* Ba2CrO4 (Pnma): r2SCAN+U pressure coefficient of the highest-frequency mode 7.6 cm-1/GPa, Grüneisen parameter γi of the highest-wavenumber mode 0.65, minimum phonon Gruneisen parameter with a low-frequency cutoff of 50 cm-1 -0.11, bulk modulus (K) 66 GPa
* nickel(II) niobate (NiNb2O6) (Pbcn): r2SCAN+U pressure coefficient of the highest-frequency mode 3.3 cm-1/GPa, Grüneisen parameter γi of the highest-wavenumber mode 0.63, minimum phonon Gruneisen parameter with a low-frequency cutoff of 50 cm-1 -0.54, bulk modulus (K) 166 GPa
* K3Mn2Cl7 (I4/mmm): r2SCAN+U+rVV10 pressure coefficient of the highest-frequency mode 21.9 cm-1/GPa, Grüneisen parameter γi of the highest-wavenumber mode 2.39, minimum phonon Gruneisen parameter with a low-frequency cutoff of 50 cm-1 0.4, bulk modulus (K) 29 GPa
* Zr3Al (Pm-3m): r²SCAN pressure coefficient of the highest-frequency mode 4.4 cm-1/GPa, Grüneisen parameter γi of the highest-wavenumber mode 1.82, minimum phonon Gruneisen parameter with a low-frequency cutoff of 50 cm-1 0.98, bulk modulus (K) 102 GPa